r²SCAN gives MgRhIrGa (F-43m) a volume of 14 Å³/atom.
r2SCAN+U predicts that Cu2Li3HP4O14 (P-1) has a volume of 11 Å³/atom.
HSE06 gives CrAlGa2O6 (R3) a theoretical band gap of 5.1 eV.
r2SCAN+rVV10 predicts that C26H20O4 (P-1) has a mean Bader basin volume (C) of 10.8 Å³, a mean Bader basin volume (H) of 6.5 Å³ and a mean Bader basin volume (O) of 13.4 Å³.
r2SCAN+rVV10 gives GaInP2S8 (P222) a gap slope with pressure of 61.0 meV/GPa, a theoretical gap slope with log volume of -0.62 eV, a theoretical least direct gap slope with log volume of -0.62 eV and a hydrostatic bulk modulus of 10.1 GPa.
r2SCAN+rVV10 predicts that salesite (copper(II) hydroxide iodate) has a gap slope with pressure of -19.7 meV/GPa, a theoretical gap slope with log volume of 0.61 eV, a theoretical least direct gap slope with log volume of 0.37 eV, a log moment slope with log volume of 0.02 and a hydrostatic bulk modulus of 30.7 GPa.
r²SCAN predicts that Pt5Cr (P-62m) has a states at the Fermi level of 1.19 per eV per atom.
r²SCAN gives Pd9MnSb2 (P4/mmm) a field gradient Vzz (Mn) of 0.82 ×10²¹ V/m², a field gradient's asymmetry (Mn) of 0.00, a quadrupole coupling size (Mn) of 6.56 MHz, a highest NQR line (Mn) of 1.97 MHz, a field gradient Vzz (Sb) of 0.37 ×10²¹ V/m² and a field gradient's asymmetry (Sb) of 0.00.
r2SCAN+rVV10 gives La2OCl3 (C2/m) a nearest neighbours (La–O) of 2.37 Å and a nearest neighbours (La–Cl) of 2.85 Å.
r²SCAN predicts that Cu2HfSc (P4/mmm) has a nearest neighbours (Hf–Cu) of 2.76 Å and a nearest neighbours (Sc–Cu) of 2.85 Å.
r²SCAN predicts that IrNaK2H6 (Fm-3m) has a mean electron mass of 0.51 m_e.
r2SCAN+rVV10 predicts that BaErAgTe3 (Cmcm) has an energy of formation of -1.5 eV/atom.
r²SCAN gives La5Si2C2 (Pbam) a states at the Fermi level of 0.16 per eV per atom.
r²SCAN gives Al3PtNb2 (P63/mmc) a states at the Fermi level per eV per atom of its element (Nb 4d) of 0.41, a states at the Fermi level per eV per atom of its element (Pt 5d) of 0.14 and a states at the Fermi level per eV per atom of its element (Al 3p) of 0.095.
r²SCAN predicts that MoCoIr2 (Amm2) has a mean Bader charge (Mo) of 1.07 e, a mean Bader charge (Co) of 0.19 e and a mean Bader charge (Ir) of -0.63 e.
r²SCAN predicts that ZnPtY (Cmcm) has an interband ε2 (3 eV) of 8.2 and an interband ε2 (5 eV) of 8.3.